Ru(0001)-(1×1)-H with H in all fcc hollows, C atom (bonded to 3 H and N; one of 8 alike) of intact adsorbed Zr(NMe2)4, θ = 0.99 nm⁻² by r²SCAN+rVV10 (remark: partly dissociated, with a bond stretched by over 18%; a bond of the surface opens) → C-H bond length (min) 1.09 Å, length of the longest carbon–hydrogen bond 1.10 Å, C-N bond distance 1.45 Å, height relative to the topmost heavy atom of the surface before adsorption 3.8 Å
additional H atom in a-Ti$_{42}$Si$_8$N$_{50}$, in one cell, at the highest saddle of the easiest endless path, with nearby atoms N 1.51, Ti 1.88, Si 1.94 Å away, without zero-point energy by PBEsol on rescaled r²SCAN geometries (remark: not checked against measurements; for H in metallic glasses such barriers are mostly above the measured ones; a learned potential made the glass) → E$_a$ for permeation from H$_2$(g) per atom 0.62 eV
SiF$_3$CH$_3$* → SiF$_2$CH$_3$* + F* on the Si-terminated tetragonal WSi$_2$(112) surface by RPBE//rev-vdW-DF2 (remark: not checked against measurements) → reaction energy for separately adsorbed reactants and products -0.83 eV
amorphous TiO$_2$ surface bearing 4.1 OH groups per nm², tetrakis(dimethylamido)titanium adsorbed, 1.46 nm² of surface per supercell by transition-state theory on rev-vdW-DF2//r²SCAN+rVV10 (remark: not checked against measurements; one patch of a glass that a learned potential made) → Arrhenius desorption activation energy of the intact molecule at 250 °C 1.29 eV, base-10 logarithm of the rate constant for desorption of the intact molecule in s⁻¹ at 150 °C 8.9, base-10 logarithm of the rate constant for desorption of the intact molecule in s⁻¹ at 250 °C 11.9
wurtzite GaN (space group P63mc), Li on Ga's site by DFT-HSE06 → 300 K emission peak width (FWHM) for capture of a CBM electron by the -1 charge state 0.51 eV
a shorted capacitor of tetragonal (P4mm) KNbO3 (001) between SrO-ended SrVO3(001) electrodes, 17 cation planes thick, ending in NbO2, cubic perovskite SrVO3 strained to fit the film, abrupt single-domain model, planes counted from the interface that the polarization points away from by r²SCAN+rVV10 (remark: not checked against measurements) → mean cation Bader charge q$_{Bader}$ in cation plane 13 2.82 e, mean cation Bader charge q$_{Bader}$ in cation plane 14 0.83 e, mean cation Bader charge q$_{Bader}$ in cation plane 15 2.82 e, mean cation Bader charge q$_{Bader}$ in cation plane 16 0.83 e, mean cation Bader charge q$_{Bader}$ in cation plane 17 2.77 e
atomic I adsorbed on Al-terminated Al3Ti(110) by detailed balance with unit sticking on rev-vdW-DF2 (remark: this method missed its lab check on binding energies) → desorption rate constant at 200 °C, log10(k/s⁻¹) -14.6, desorption rate constant at 300 °C, log10(k/s⁻¹) -9.7, desorption rate constant at 400 °C, log10(k/s⁻¹) -6.2
bixbyite indium(III) oxide (space group Ia$\bar{3}$, no. 206), interstitial O ($\mathrm{O_{i}}$), C1 geometry, q = +2 by DFT-r2SCAN → average distance between the defect O atom and 2 neighboring O atoms 1.446 Å, net spin magnetic moment 0 μ_B